Calculated properties

When the etch step (*O)3SiF + HF(g) → (*O)2SiF2 + *OH (HF breaking the Si-O back bond, with a neighbouring group of the surface as the proton's relay) on amorphous SiO2 with 1.4 free OH per nm² (at the Si that starts bonded to F at 1.58, O at 1.62, O at 1.64 and O at 1.66 Å, whose 1.62 Å bond breaks, 1.45 nm² cell) is calculated with RPBE//r2SCAN+rVV10 (remark: r2SCAN+rVV10 missed its lab check on barriers; one patch of a glass that a learned potential made; one site of one small amorphous model; the surface is metastable, as it has a lower form), the activation barrier (from the adsorbed state) is 1.75 eV, the transition-state energy (relative to the separated reactants) is 1.65 eV and the reverse barrier is 2.12 eV.